Calculated properties

Calculations on c-hafnium dioxide with BLYP (remark: doubtful) yield an electron effective mass of 0.90 m_e.